First-principles data

At the AM05+U level, orthorhombic perovskite SrMoO3 (Imma, #74) shows a theoretical E_gap of 0.00 eV.
According to HSE12s, PtPdTe3Se (P3m1, #156) has a theoretical E_gap of 0.00 eV.
At the DFT (PBEsol) level, Ge6SnSi3C6 (Pm, #6) (+2% equibiaxial strain in (001)) (remark: doubtful: two programs disagree under PBEsol) shows a strain-induced change in total energy of 11.70 meV/atom.
At the DFT (r2SCAN) level, Fe3In2Si4 (Cmcm) shows a mean density of states in a window of roughly ±0.4 eV centred on E_F of 0.377 states/eV per atom.
At the PET-OMat-S (machine-learned potential) level, Cr3Te2Se2 (C2/m, #12) shows an isotropic shear modulus μ (Hill approximation) of 22.01 GPa, a Young's modulus (Voigt–Reuss–Hill average) of 56.67 GPa, a Hill-averaged Poisson ratio of 0.287, a longitudinal sound speed in the polycrystalline material of 3.533 km/s, a transverse elastic wave velocity in the polycrystal of 1.930 km/s and a Debye temperature Θ_D from the average sound velocity of 225.8 K.
According to DFT (PBEsol), CsSrSb (P6_3/mmc, #194) has a directionally averaged hole effective mass (harmonic mean) of 0.135 m_e, an isotropic shear modulus μ (Hill approximation) of 18.06 GPa, a Young's modulus (Voigt–Reuss–Hill average) of 43.67 GPa, a c11 of 51.23 GPa and a c12 of 17.58 GPa.
According to DFT (PBEsol), Mn4AuC2As (P-6m2) has a c33 of 309.6 GPa, a c44 of 91.09 GPa, a highest spin moment of any atom of 2.150 μB, a Hill-averaged Poisson ratio of 0.310, a longitudinal sound speed in the polycrystalline material of 5.800 km/s and a transverse elastic wave velocity in the polycrystal of 3.042 km/s.
According to HSE06+D3, C6H4F8N2O6 (P-1, #2) (-0.5% [100] uniaxial strain) has an a of 4.993 angstrom, a unit cell dimension b of 6.344 angstrom, a c-axis lattice parameter of 8.986 angstrom, a mass density of 2.096 g/cm³, a nearest-neighbor distance averaged over all atoms of 1.260 angstrom and a min. O–1NN distance of 1.199 angstrom.
At the DFT (r2SCAN) level, BaCa2Zn11 (Immm, #71) shows an a of 4.456 angstrom, a unit cell dimension b of 8.873 angstrom, a c-axis lattice parameter of 13.40 angstrom, a mass density of 5.872 g/cm³, a nearest-neighbor distance averaged over all atoms of 2.707 angstrom and a min. Zn–1NN distance of 2.561 angstrom.
According to SCAN0, CdSb2S4 (R-3m, #166) has a theoretical E_gap of 2.00 eV.
According to DFT (PBEsol), NbV4Ni (F-43m) has a bulk modulus B_0 of 183 GPa.
According to DFT (r2SCAN), CaC4O4 (I4_1/amd, #141) has a theoretical E_gap of 4.22 eV.